{"compound": "FeRh5Cu2", "space_group": "I4/mmm, tetragonal", "method": "r²SCAN", "energy of formation [eV per atom]": -0.01}
{"compound": "Rb2La2CeS6", "space_group": "C2/m, monoclinic", "method": "r2SCAN+rVV10", "energy of formation [eV per atom]": -2.12}
{"compound": "Co2Ni3Pt2", "space_group": "C2/m, monoclinic", "method": "r²SCAN", "energy of formation [eV per atom]": -0.09}
{"compound": "TaMn2Ni9", "space_group": "P4/mmm, tetragonal", "method": "r²SCAN", "energy of formation [eV per atom]": -0.24}
{"compound": "CaCu2Sn", "space_group": "P63/mmc", "method": "r²SCAN", "energy of formation [eV per atom]": -0.26}
{"compound": "Sr2YPdO6", "space_group": "Fm-3m, cubic", "method": "r²SCAN", "energy of formation [eV per atom]": -2.33}
{"compound": "Ba3Fe2GaO9", "space_group": "P-3m1", "method": "r2SCAN+U", "energy of formation [eV per atom]": -2.19}
{"compound": "LaAu3Ga7", "space_group": "R-3c", "method": "r²SCAN", "energy of formation [eV per atom]": -0.44}
{"compound": "MgRh3In2", "space_group": "Cmmm, orthorhombic", "method": "r²SCAN", "energy of formation [eV per atom]": -0.58}
{"compound": "Cs3NdNb2O8", "space_group": "P-3m1, trigonal", "method": "r²SCAN", "energy of formation [eV per atom]": -2.80}
{"compound": "Yb2CuOsO6", "space_group": "C2/m, monoclinic", "method": "r2SCAN+U", "energy of formation [eV per atom]": -2.24}
{"compound": "CdAt3", "space_group": "C2, monoclinic", "method": "r2SCAN+rVV10", "energy of formation [eV per atom]": -0.36}
{"compound": "Na3WF8", "space_group": "C2/c, monoclinic", "method": "r2SCAN+U", "energy of formation [eV per atom]": -2.99}
{"compound": "HgCd4Po5", "space_group": "R3m", "method": "r2SCAN+rVV10", "energy of formation [eV per atom]": -0.25}
{"compound": "Eu2YbNbO6", "space_group": "P21/c, monoclinic", "method": "r²SCAN", "energy of formation [eV per atom]": -3.33}
{"compound": "C15H19IN2O2S", "space_group": "P-1", "method": "r2SCAN+rVV10", "energy of formation [eV per atom]": -0.17}